| Formula | Space group | System | Functional | Result |
|---|---|---|---|---|
| orthorhombic As1 N1 Nb1 Ta1 | Pmm2, #25 | - | DFT (r2SCAN) | density of states within about 0.2 eV of the Fermi energy 0.093 states/eV per atom |
| CaRu2C2 | Fddd | - | DFT (r2SCAN) | density of states within about 0.2 eV of the Fermi energy 0.180 states/eV per atom |
| Ti2Se | P63/mmc | -2.4% biaxial strain in the (0001) plane | WC | density of states within about 0.2 eV of the Fermi energy 0.570 states/eV per atom |
| cubic Mn1 Ni3 S4 | P-43m, #215 | -2.25% biaxial strain in the (110) plane, other dimensions held | LAK | density of states within about 0.2 eV of the Fermi energy 0.600 states/eV per atom |
| tetragonal Cd1 Nb1 Pd2 | P4/mmm, #123 | - | BEEF-vdW | density of states within about 0.2 eV of the Fermi energy 0.534 states/eV per atom; Fermi velocity averaged over the Fermi surface 4.957 10⁵ m/s; shear modulus (VRH average) 53.79 GPa; aggregate Young's modulus Y (VRH) 142.0 GPa; c11 230.7 GPa; c12 66.64 GPa |
| MgHfPd2 | Fm-3m | +3% biaxial strain in the (111) plane | HSE12+SOC | density of states within about 0.2 eV of the Fermi energy 0.418 states/eV per atom; Fermi velocity averaged over the Fermi surface 7.738 10⁵ m/s; strain energy per atom 17.23 meV per atom; half-trace of the in-plane stress tensor (compression negative) 5.496 GPa |
| rhombohedral Ca1 Ga1 Ge1 Pd1 | R3m, #160 | - | rVV10 | density of states within about 0.2 eV of the Fermi energy 0.458 states/eV per atom; Fermi velocity averaged over the Fermi surface 5.782 10⁵ m/s |
| PdNO2F6 | Cmmm | at 1.5 GPa | SCAN+rVV10 | density of states within about 0.2 eV of the Fermi energy 0.464 states/eV per atom; spin polarisation near the Fermi level -91.57 %; largest on-site spin moment 0.360 Bohr magnetons |